Calculated properties

Task: estimate the DFT-PBE result for Ho3Mn4Ga4 (I-43m).
Answer: a-axis lattice constant 7.497 Å

Task: estimate the DFT-PBE result for AlGaN2 (P3m1) (-1.5% [1-100] uniaxial strain).
Answer: a-axis lattice constant 3.141 Å, lattice parameter c 5.155 Å, crystallographic density D_x 4.657 g/cm³, avg. NN distance r_NN 1.916 Å, minimum first-shell distance around N 1.907 Å and maximum distance from N to its first-shell neighbors 1.981 Å

Q: What does DFT-PBEsol give for CoAg (P-6m2)?
A: The a-axis lattice constant is 2.669 Å, the lattice parameter c is 4.470 Å, the crystallographic density D_x is 10.05 g/cm³, the avg. NN distance r_NN is 2.669 Å, the minimum first-shell distance around Ag is 2.669 Å and the maximum distance from Ag to its first-shell neighbors is 2.715 Å.

Q: What does DFT (r2SCAN) give for Ge4SeTe3 (C2/m) (under 8 GPa pressure)?
A: The a-axis lattice constant is 13.27 Å, the cell parameter along the b axis is 4.004 Å, the lattice parameter c is 6.926 Å, the crystallographic density D_x is 6.892 g/cm³, the avg. NN distance r_NN is 2.791 Å and the minimum first-shell distance around Se is 2.752 Å.